Computed values

Within r2SCAN, hafnium dioxide (HfO2) (space group #14) (baddeleyite lattice, a < b < c, β = 100°, stretched along [101], other σij = 0) is found to have a lateral strain in the [010] direction at 1% elongation of -0.3 %, a lateral strain in the [010] direction at 2.5% elongation of -0.7 %, a lateral strain in the [010] direction at 3.8% elongation of -1.2 %, a lateral strain in the [010] direction at 4.4% elongation of -1.4 %, a lateral strain in the [010] direction at 5% elongation of -1.6 % and a lateral strain in the [010] direction at 5.6% elongation of -1.8 %.
Al2O3 (space group R-3c) (corundum-type structure, in tension along [10-10], other stresses relaxed) was studied in r2SCAN, where its strain perpendicular to both the pulling direction and [-12-10] at 10.8% axial extension equals -0.6 % and its strain perpendicular to both the pulling direction and [-12-10] at 12.5% axial extension equals -0.2 %.
An ordered alloy with Sc on 1 of 4 Al sites in AlN (space group P63mc) (wurtzite structure, neutral Al3ScN4 cell of symmetry P3m1, Sc fills whole (0001) planes, in tension along [0001], other stresses relaxed) was studied in r2SCAN, where its lateral strain in the [2-1-10] direction at 15% elongation equals -2.0 %, its lateral strain in the [2-1-10] direction at 16.5% elongation equals -2.0 %, its lateral strain in the [2-1-10] direction at 17.5% elongation equals -2.0 %, its lateral strain in the [2-1-10] direction at 18.8% elongation equals -1.9 % and its lateral strain in the [2-1-10] direction at 20% elongation equals -1.6 %.
Within r2SCAN, nickel monoaluminide (NiAl) (space group #221) ([100] tensile test at a constant confining pressure of 8 GPa, other stresses relaxed, stress and strain measured from the hydrostatically compressed state) (remark: past the first instability in r2SCAN) is found to have a strain perpendicular to both the pulling direction and [010] at 70% axial extension of -12.7 %.
magnesia (MgO) (space group #225) (tensile axis ∥ [110], all other σij = 0) was studied in r2SCAN (remark: past the first instability in r2SCAN), where its strain perpendicular to both the pulling direction and [001] at 32.5% axial extension equals 4.1 %.
An ordered alloy with Mg substituting for 1 of 16 Si atoms in elemental silicon (Si) (space group #227) (neutral Si15Mg supercell, space group F-43m, uniaxial tension along [111], all other stress components relaxed) was studied in r2SCAN, where its strain perpendicular to both the pulling direction and [1-10] at 15% axial extension equals -3.0 %, its strain perpendicular to both the pulling direction and [1-10] at 17.5% axial extension equals -3.3 % and its strain perpendicular to both the pulling direction and [1-10] at 20% axial extension equals -3.4 %.
cobalt disilicide (CoSi2) (space group #225) (C1 (fluorite) structure, fully relaxed tensile deformation in the [210] direction) was studied in r2SCAN (remark: past the first instability in r2SCAN), where its strain perpendicular to both the pulling direction and [001] at 27.5% axial extension equals -4.8 %, its strain perpendicular to both the pulling direction and [001] at 30% axial extension equals -5.3 %, its strain perpendicular to both the pulling direction and [001] at 32.5% axial extension equals -5.7 %, its strain perpendicular to both the pulling direction and [001] at 35% axial extension equals -6.1 %, its strain perpendicular to both the pulling direction and [001] at 37.5% axial extension equals -6.6 % and its strain perpendicular to both the pulling direction and [001] at 40% axial extension equals -7.1 %.
Within r2SCAN, GaN (space group P63mc) (wurtzite structure, in compression along [2-1-10], other stresses relaxed) is found to have a lateral strain in the [0001] direction at 12% axial compression of 1.7 % and a lateral strain in the [0001] direction at 14% axial compression of 2.0 %.
Within r2SCAN, gallia (Ga2O3) (space group #12) (β-Ga2O3 structure, b < c < a, β = 104°, uniaxial tensile stress along [10-1]) is found to have a lateral strain in the [010] direction at 1% elongation of -0.3 %, a lateral strain in the [010] direction at 2.5% elongation of -0.6 %, a lateral strain in the [010] direction at 5% elongation of -1.2 %, a lateral strain in the [010] direction at 7.5% elongation of -1.7 % and a lateral strain in the [010] direction at 8.8% elongation of -2.0 %.
germanium (Ge) (space group #227) ([111] tensile test at a constant confining pressure of 4 GPa, other stresses relaxed, stress and strain measured from the hydrostatically compressed state) was studied in r2SCAN, where its lateral strain in the [1-10] direction at 1% elongation equals -0.2 %, its lateral strain in the [1-10] direction at 2.5% elongation equals -0.4 %, its lateral strain in the [1-10] direction at 5% elongation equals -0.8 %, its lateral strain in the [1-10] direction at 7.5% elongation equals -1.0 %, its lateral strain in the [1-10] direction at 10% elongation equals -1.3 % and its lateral strain in the [1-10] direction at 12.5% elongation equals -1.5 %.
tantalum mononitride (TaN) (space group #187) (WC-type phase, stretched in the [0001] direction under uniaxial stress conditions) was studied in r2SCAN, where its strain perpendicular to both the pulling direction and [2-1-10] at 15% axial extension equals -1.6 %.
Within r2SCAN, titanium mononitride (TiN) (space group #225) ([100] tensile test at a constant confining pressure of 4 GPa, other stresses relaxed, stress and strain measured from the hydrostatically compressed state) is found to have a strain perpendicular to both the pulling direction and [010] at 1% axial extension of -0.2 %, a strain perpendicular to both the pulling direction and [010] at 2.5% axial extension of -0.4 %, a strain perpendicular to both the pulling direction and [010] at 5% axial extension of -0.8 % and a strain perpendicular to both the pulling direction and [010] at 7.5% axial extension of -1.1 %.
Within r2SCAN, tantalum metal (Ta) (space group #229) ([100] tensile test at a constant confining pressure of 4 GPa, other stresses relaxed, stress and strain measured from the hydrostatically compressed state) is found to have a strain perpendicular to both the pulling direction and [010] at 1% axial extension of -0.4 %, a strain perpendicular to both the pulling direction and [010] at 2.5% axial extension of -0.9 %, a strain perpendicular to both the pulling direction and [010] at 5% axial extension of -1.8 %, a strain perpendicular to both the pulling direction and [010] at 7.5% axial extension of -2.6 %, a strain perpendicular to both the pulling direction and [010] at 10% axial extension of -3.4 % and a strain perpendicular to both the pulling direction and [010] at 12.5% axial extension of -4.2 %.
Within r2SCAN, gallium(III) arsenide (GaAs) (space group #216) (tensile axis ∥ [100], all other σij = 0) is found to have a strain perpendicular to both the pulling direction and [010] at 15% axial extension of -3.2 %, a strain perpendicular to both the pulling direction and [010] at 17.5% axial extension of -3.5 %, a strain perpendicular to both the pulling direction and [010] at 20% axial extension of -3.7 %, a strain perpendicular to both the pulling direction and [010] at 22.5% axial extension of -4.0 %, a strain perpendicular to both the pulling direction and [010] at 25% axial extension of -4.2 % and a strain perpendicular to both the pulling direction and [010] at 27.5% axial extension of -4.6 %.
Within r2SCAN, indium(III) phosphide (InP) (space group #216) (under uniaxial compression along [110], all other stress components relaxed) (remark: past the first instability in r2SCAN) is found to have an ε_trans (⊥ load, ⊥ [001]) at ε_axial = −21% of 6.3 % and an ε_trans (⊥ load, ⊥ [001]) at ε_axial = −22% of 10.4 %.
Within r2SCAN, wolfram (W) (space group #229) (tensile axis ∥ [100], all other σij = 0) is found to have a strain perpendicular to both the pulling direction and [010] at 15% axial extension of -4.4 %, a strain perpendicular to both the pulling direction and [010] at 17.5% axial extension of -5.3 % and a strain perpendicular to both the pulling direction and [010] at 20% axial extension of -6.3 %.
tungsten silicide (WSi2) (space group #139) (C11b-type, [110] compression, transverse and shear stresses relaxed) was studied in r2SCAN, where its ε_trans (⊥ load, ⊥ [001]) at ε_axial = −0.8% equals 0.1 %, its ε_trans (⊥ load, ⊥ [001]) at ε_axial = −2% equals 0.2 %, its ε_trans (⊥ load, ⊥ [001]) at ε_axial = −4% equals 0.5 %, its ε_trans (⊥ load, ⊥ [001]) at ε_axial = −6% equals 0.7 %, its ε_trans (⊥ load, ⊥ [001]) at ε_axial = −8% equals 0.9 % and its ε_trans (⊥ load, ⊥ [001]) at ε_axial = −10% equals 1.2 %.
gold (Au) (space group #225) (tensile axis ∥ [110], all other σij = 0) was studied in r2SCAN, where its strain perpendicular to both the pulling direction and [001] at 7.5% axial extension equals -0.4 %.
Within r2SCAN, aluminium (Al) (space group #225) (under uniaxial compression along [111], all other stress components relaxed) is found to have an ε_trans (⊥ load, ⊥ [1-10]) at ε_axial = −0.8% of 0.2 %, an ε_trans (⊥ load, ⊥ [1-10]) at ε_axial = −2% of 0.6 %, an ε_trans (⊥ load, ⊥ [1-10]) at ε_axial = −4% of 1.3 %, an ε_trans (⊥ load, ⊥ [1-10]) at ε_axial = −6% of 2.2 %, an ε_trans (⊥ load, ⊥ [1-10]) at ε_axial = −8% of 3.1 % and an ε_trans (⊥ load, ⊥ [1-10]) at ε_axial = −10% of 4.2 %.
moly disilicide (MoSi2) (space group #139) (C11b-type, [100] tensile loading, transverse and shear stresses relaxed) was studied in r2SCAN, where its lateral strain in the [010] direction at 1% elongation equals -0.2 %, its lateral strain in the [010] direction at 2.5% elongation equals -0.6 %, its lateral strain in the [010] direction at 5% elongation equals -1.1 %, its lateral strain in the [010] direction at 7.5% elongation equals -1.6 %, its lateral strain in the [010] direction at 10% elongation equals -2.1 % and its lateral strain in the [010] direction at 12.5% elongation equals -2.6 %.
tungsten monocarbide (WC) (space group #187) (WC-type phase, stretched in the [2-1-10] direction under uniaxial stress conditions) was studied in r2SCAN, where its lateral strain in the [0001] direction at 15% elongation equals -1.7 %, its lateral strain in the [0001] direction at 17.5% elongation equals -1.9 %, its lateral strain in the [0001] direction at 20% elongation equals -2.1 %, its lateral strain in the [0001] direction at 22.5% elongation equals -2.3 %, its lateral strain in the [0001] direction at 25% elongation equals -2.5 % and its lateral strain in the [0001] direction at 27.5% elongation equals -2.8 %.
molybdenum (Mo) (space group #229) (tensile axis ∥ [110], all other σij = 0) was studied in r2SCAN (remark: past the first instability in r2SCAN), where its lateral strain in the [001] direction at 37.5% elongation equals -4.6 %.
NiSi (space group Pnma) (MnP-type structure, axes b < a < c, in tension along [110], other stresses relaxed) was studied in r2SCAN, where its strain perpendicular to both the pulling direction and [001] at 1% axial extension equals -0.2 %, its strain perpendicular to both the pulling direction and [001] at 2.5% axial extension equals -0.6 %, its strain perpendicular to both the pulling direction and [001] at 5% axial extension equals -1.4 %, its strain perpendicular to both the pulling direction and [001] at 7.5% axial extension equals -2.0 %, its strain perpendicular to both the pulling direction and [001] at 10% axial extension equals -2.4 % and its strain perpendicular to both the pulling direction and [001] at 12.5% axial extension equals -2.9 %.
Within r2SCAN, titanium disilicide (TiSi2) (space group #70) (C54 structure, axes b < a < c, in compression along [001], other stresses relaxed) is found to have an ε_trans (⊥ load, ⊥ [100]) at ε_axial = −0.8% of 0.2 %, an ε_trans (⊥ load, ⊥ [100]) at ε_axial = −2% of 0.5 %, an ε_trans (⊥ load, ⊥ [100]) at ε_axial = −4% of 1.1 %, an ε_trans (⊥ load, ⊥ [100]) at ε_axial = −6% of 1.9 %, an ε_trans (⊥ load, ⊥ [100]) at ε_axial = −8% of 2.9 % and an ε_trans (⊥ load, ⊥ [100]) at ε_axial = −10% of 3.9 %.
iridium (Ir) (space group #225) ([100] tensile test at a constant confining pressure of 8 GPa, other stresses relaxed, stress and strain measured from the hydrostatically compressed state) was studied in r2SCAN (remark: past the first instability in r2SCAN), where its strain perpendicular to both the pulling direction and [010] at 12.5% axial extension equals -2.9 %, its strain perpendicular to both the pulling direction and [010] at 15% axial extension equals -3.4 %, its strain perpendicular to both the pulling direction and [010] at 17.5% axial extension equals -3.9 %, its strain perpendicular to both the pulling direction and [010] at 20% axial extension equals -4.4 %, its strain perpendicular to both the pulling direction and [010] at 22.5% axial extension equals -4.9 % and its strain perpendicular to both the pulling direction and [010] at 25% axial extension equals -5.3 %.
ruthenium metal (Ru) (space group #194) (tensile axis ∥ [0001], all other σij = 0) was studied in r2SCAN (remark: past the first instability in r2SCAN), where its lateral strain in the [2-1-10] direction at 22.5% elongation equals -3.7 %.